the reaction Mo(NH3)(CO)3* → Mo(NH2)(CO)3* + H* on Mo/N-terminated β-Mo2N(001) / r2SCAN+rVV10//rev-vdW-DF2 (remark: the same calculation in rev-vdW-DF2 missed its lab check) / E$_a$ from the adsorbed reactant 1.47 eV